According to PBEsol at r2SCAN's lattice, a defect pair of oxygen-site carbon and hafnium-site tungsten (C_O–W_Hf) in monoclinic HfO2 (defect charge -2, O site with CN = 4, C1 point symmetry) has a bond length C-W (at the defect) of 1.994 Å.
At the PBEsol at r2SCAN's lattice level, a defect pair of oxygen-site carbon and indium-site tungsten (C_O–W_In) in bixbyite In2O3 (C1-symmetric defect with net charge +1) shows a bond length C-W (at the defect) of 1.845 Å.